When LiAgF2 (lithium silver fluoride) (#31) is calculated with LDA, the energy of formation is -2.2 eV/atom.
We ran LAK on La2RuAlO6 (lanthanum ruthenium aluminum oxide) (#123) (remark: doubtful: it includes the strain energy of another functional's geometry) and found that its energy of formation is -3.0 eV/atom.